ordered Mg₀.₅Hg₀.₅Se in R3m, #160 by HSE06 with spin–orbit coupling → thermopower S (undoped, T = 600 K) -614 μV K⁻¹, thermopower S (undoped, T = 900 K) -422 μV K⁻¹
MgGeSb2 in I-42d by HSE06 with spin–orbit coupling → thermopower S (undoped, T = 600 K) -123 μV K⁻¹, thermopower S (undoped, T = 900 K) -81 μV K⁻¹